PBEsol predicts that MgAg2GeSe4 (P1, #1) has an optical absorption threshold at 10 per micron of 1.276 eV, a 589 nm reflectivity of 24.80 %, a n at 589 nm of 2.816, an optical constant k at λ = 589 nm of 0.645, a n at 193 nm of 1.917 and an optical constant k at λ = 193 nm of 1.947. evGW@r2SCAN predicts that K3SF (Pm-3m, #221) has an optical absorption threshold at 10 per micron of 5.934 eV, a 589 nm reflectivity of 6.078 %, a n at 589 nm of 1.654, an optical constant k at λ = 589 nm of 0.000, a n at 193 nm of 2.090 and an optical constant k at λ = 193 nm of 0.240. mBJ predicts that Ca3In3Sn2VO14 (P321, #150) has an optical absorption threshold at 10 per micron of 3.085 eV, a 589 nm reflectivity of 10.41 %, a n at 589 nm of 1.953, a n at 193 nm of 1.665 and an optical constant k at λ = 193 nm of 0.677. HSE06 predicts that ThCuNO (P4/nmm, #129) has an optical absorption threshold at 10 per micron of 3.297 eV, a 589 nm reflectivity of 25.80 %, a n at 589 nm of 3.041, an optical constant k at λ = 589 nm of 0.252, a n at 193 nm of 3.037 and an optical constant k at λ = 193 nm of 1.663. HSE06+D3 predicts that GeF4 (I-43m, #217) has an optical absorption threshold at 10 per micron of 8.634 eV, a 589 nm reflectivity of 1.866 %, a n at 589 nm of 1.316, an optical constant k at λ = 589 nm of 0.000, a n at 193 nm of 1.385 and an optical constant k at λ = 193 nm of 0.000. M06-2X gives In3GaAs3P (Cm, #8) an optical absorption threshold at 10 per micron of 3.699 eV, a 589 nm reflectivity of 21.82 %, a n at 589 nm of 2.753, an optical constant k at λ = 589 nm of 0.000, a n at 193 nm of 3.323 and an optical constant k at λ = 193 nm of 1.420. r2SCAN gives In3Al3Sb2As4 (P3m1) an optical absorption threshold at 10 per micron of 2.152 eV, a 589 nm reflectivity of 36.02 %, a n at 589 nm of 3.956, an optical constant k at λ = 589 nm of 0.412, a n at 193 nm of 1.101 and an optical constant k at λ = 193 nm of 2.425. GW (G0W0 from PBE) predicts that AuS2TaO7 (Cmcm, #63) (on the lattice of AgS2TaO7) has an optical absorption threshold at 10 per micron of 4.917 eV, a 589 nm reflectivity of 11.22 %, a n at 589 nm of 2.007, an optical constant k at λ = 589 nm of 0.000, a n at 193 nm of 2.773 and an optical constant k at λ = 193 nm of 0.690. revTPSS predicts that BaP3 (P2_1/c, #14) has an optical absorption threshold at 10 per micron of 1.913 eV, a 589 nm reflectivity of 39.07 %, a n at 589 nm of 4.130, an optical constant k at λ = 589 nm of 0.892, a n at 193 nm of 1.900 and an optical constant k at λ = 193 nm of 2.199. PBEsol predicts that Sr2CoTaO6 (Fm-3m, #225) has an optical absorption threshold at 10 per micron of 2.713 eV, a n at 589 nm of 2.735, an optical constant k at λ = 589 nm of 0.038 and a n at 193 nm of 1.290. HSE06 gives MoSe2 (P-6m2, #187) (at 2 GPa) an optical absorption threshold at 10 per micron of 2.081 eV, a 589 nm reflectivity of 41.48 %, a n at 589 nm of 4.558, an optical constant k at λ = 589 nm of 0.512, a n at 193 nm of 1.595 and an optical constant k at λ = 193 nm of 2.478. Experimentally, MoSe2 (P63/mmc) at ambient pressure has a refractive index of 4.22. r2SCAN+D3(BJ) gives rhombohedral S (-2.25% biaxial strain in the (11-20) plane, other dimensions held) an optical absorption threshold at 10 per micron of 3.102 eV, a 589 nm reflectivity of 22.77 %, a n at 589 nm of 2.825, an optical constant k at λ = 589 nm of 0.002, a n at 193 nm of 1.493 and an optical constant k at λ = 193 nm of 1.369. Experiment gives unstrained S (Fddd) a refractive index of 2.038 (native sulphur).